Simulation summary

monoclinic Sc6N5 (C2/m, No. 12) by r2SCAN -> energy given off on taking up solid Cu 0.32 eV per Cu atom, mass that the first step takes up as Cu 18.7 %
Fm-3m ZrB12 (100)/P-3m1 BaMg2P2 (0001) stack by r2SCAN+rVV10 (remark: this method failed a lab check: work of separation) -> work of separation 1.58 J/m²
Im-3m Na (110)/Fm-3m DyH2 (110) stack by r2SCAN+rVV10 -> work of separation 0.761 J/m², shortest distance across 2.29 Å, contact potential 1.10 eV
Fm-3m HoAs (100)/Fm-3m Pd (100) stack, fit 3 by r2SCAN+rVV10 -> work of separation 3.12 J/m², shortest distance across 2.70 Å, contact potential -1.19 eV